{"compound": "SnGeMoO6", "space_group": "P42nm", "method": "r²SCAN and HSE06", "remark": "signs depend on the cell's orientation", "piezoelectric polarisation per unit strain, e15 [C m⁻²]": -0.09, "piezoelectric polarisation per unit strain, e31 [C m⁻²]": 0.02, "piezoelectric polarisation per unit strain, e33 [C m⁻²]": 0.13}
{"compound": "ordered CdTe0.75S0.25", "space_group": "Pmm2", "method": "r²SCAN+rVV10 and r²SCAN", "remark": "signs depend on the cell's orientation", "piezoelectric polarisation per unit strain, e15 [C m⁻²]": 0.14, "piezoelectric polarisation per unit strain, e24 [C m⁻²]": -0.14, "piezoelectric polarisation per unit strain, e31 [C m⁻²]": 0.12, "piezoelectric polarisation per unit strain, e32 [C m⁻²]": -0.13, "piezoelectric polarisation per unit strain, e33 [C m⁻²]": -0.02}
{"compound": "ordered Mg0.2Cd0.8Se", "space_group": "R3m", "method": "r²SCAN+rVV10 and r²SCAN", "remark": "signs depend on the cell's orientation", "piezoelectric polarisation per unit strain, e15 [C m⁻²]": 0.12, "piezoelectric polarisation per unit strain, e22 [C m⁻²]": 0.18, "piezoelectric polarisation per unit strain, e31 [C m⁻²]": 0.13, "piezoelectric polarisation per unit strain, e33 [C m⁻²]": -0.27}
{"compound": "Eu2GeS4", "space_group": "P21", "method": "r²SCAN and HSE06", "remark": "signs depend on the cell's orientation", "piezoelectric polarisation per unit strain, e14 [C m⁻²]": 0.01, "piezoelectric polarisation per unit strain, e16 [C m⁻²]": -0.06, "piezoelectric polarisation per unit strain, e21 [C m⁻²]": -0.05, "piezoelectric polarisation per unit strain, e22 [C m⁻²]": -0.69, "piezoelectric polarisation per unit strain, e23 [C m⁻²]": 0.05, "piezoelectric polarisation per unit strain, e25 [C m⁻²]": 0.01}
{"compound": "CuZnGaSe3", "space_group": "Cm", "method": "r²SCAN", "remark": "signs depend on the cell's orientation", "piezoelectric polarisation per unit strain, e11 [C m⁻²]": 0.03, "piezoelectric polarisation per unit strain, e12 [C m⁻²]": -0.08, "piezoelectric polarisation per unit strain, e13 [C m⁻²]": 0.01, "piezoelectric polarisation per unit strain, e15 [C m⁻²]": 0.02, "piezoelectric polarisation per unit strain, e24 [C m⁻²]": 0.04, "piezoelectric polarisation per unit strain, e26 [C m⁻²]": -0.05}
{"compound": "BaTaV2O8", "space_group": "P1", "method": "r²SCAN+U and HSE06", "remark": "signs depend on the cell's orientation", "piezoelectric polarisation per unit strain, e21 [C m⁻²]": -0.57, "piezoelectric polarisation per unit strain, e22 [C m⁻²]": 0.80, "piezoelectric polarisation per unit strain, e23 [C m⁻²]": 0.16, "piezoelectric polarisation per unit strain, e24 [C m⁻²]": -0.19, "piezoelectric polarisation per unit strain, e25 [C m⁻²]": -0.79, "piezoelectric polarisation per unit strain, e26 [C m⁻²]": 0.81}
{"compound": "Ga2MnSe3Te", "space_group": "P1", "method": "r²SCAN+rVV10 and PBEsol+U", "remark": "signs depend on the cell's orientation", "piezoelectric polarisation per unit strain, e31 [C m⁻²]": -0.01, "piezoelectric polarisation per unit strain, e32 [C m⁻²]": -0.03, "piezoelectric polarisation per unit strain, e33 [C m⁻²]": 0.02, "piezoelectric polarisation per unit strain, e34 [C m⁻²]": 0.00, "piezoelectric polarisation per unit strain, e35 [C m⁻²]": 0.04, "piezoelectric polarisation per unit strain, e36 [C m⁻²]": -0.11}
{"compound": "Hg3AsS4Cl", "space_group": "P63mc", "method": "r²SCAN", "remark": "signs depend on the cell's orientation", "piezoelectric polarisation per unit strain, e15 [C m⁻²]": 0.05, "piezoelectric polarisation per unit strain, e31 [C m⁻²]": 0.12, "piezoelectric polarisation per unit strain, e33 [C m⁻²]": 0.26}